Calculated properties

| Compound | System | Functional | Remark | Atoms-in-molecules (AIM) charge on Ir in the ground state [e] | QTAIM charge of Ir in the presence of the core hole, including the hole's charge [e] |
|---|---|---|---|---|---|
| Ir(111), with a quarter layer of O in fcc hollows (2×2) | surface Ir atom (bonded to O and 9 Ir, and to C and Co of the adsorbate; 1.1 Å below the adsorbate-free surface's top heavy atom) beside reacted CoCp(CO)2 (split into C6H5CoO (on Ir) and CO (on Ir)), coverage 0.98 per nm² | r²SCAN on r²SCAN+rVV10 geometries | other products may be lower | 0.21 | 0.05 |